First-principles data

amorphous form of InGaZnO₄, O atom (bonded to 3 Ga; 2.72 Å from the defect) at an O vacancy (charge 0; the missing O was bonded to 1 In, 1 Ga and 1 Zn; nearest metals Zn at 1.6 Å, Ga at 1.9 Å, In at 1.9 Å, Ga at 2.6 Å and Ga at 3.0 Å)
functional: LAK on r2SCAN geometries
remark: such values missed their lab check; a learned potential made the glass
nuclear quadrupole coupling constant C_Q of ¹⁷O: 5.85 MHz